{"formula": "Al6N5P", "sg": "P3m1, no. 156", "xc": "r2SCAN", "cell volume per atom [Å³ per atom]": 11.7}